{"compound": "baddeleyite (ZrO₂)", "system": "Hf_Zr-N_O complex, charge 0, spin 1/2, on the O site with 3 Zr at a mean 2.09 Å, about C1 symmetry, nucleus: O with 3 Zr at 2.05 to 2.15 Å, 2.83 Å from the atom with the most spin", "method": "DD-PBE0 on HSE06 geometries", "remark": "this charge is never the stable one; the sign means little, as η is near 1", "C_Q(¹⁷O) [MHz]": -0.46}
{"compound": "zinc-blende BP", "system": "Y_B defect, charge state +2, Y relaxed off-center", "method": "DFT (r2SCAN)", "remark": "rough, as its electronic state depends on the k-points; rough, as an atom is too loosely held to be harmonic; sensitive to a small gap between the defect's levels; its structure depends on the supercell's size", "smallest eigenvalue of the on-site force-constant matrix of Y [eV/Å²]": 6.2, "intermediate principal value of the onsite force-constant tensor Φ_ii of the yttrium atom [eV/Å²]": 15.4, "on-site force constant of Y along the stiffest direction [eV/Å²]": 27.9}
{"compound": "Ru", "space_group": "P6₃/mmc", "system": "random distribution of As on the Ru sublattice, concentration of 3.1 per 100 host sites", "method": "DFT (PBEsol)", "N(E_F) [states/(eV atom)]": 0.79}
{"compound": "wurtzite GaN", "space_group": "P6₃mc", "system": "Sc_Ga-Nᵢ complex, M_tot = 2 μ_B at q = +1, M_tot = 1 μ_B at q = 0", "method": "hybrid DFT (HSE06)", "remark": "such energies were too low in their lab check", "E_em for electron capture at q = +1 (vertical, if radiative) [eV]": 0.57, "vertical absorption energy for exciting an electron from the defect at charge 0 to the conduction band [eV]": 2.81, "photon energy of vertical emission on hole capture at charge 0, if radiative [eV]": 0.41, "vertical optical ionization energy, hole to the valence band, initial charge state +1 [eV]": 2.65}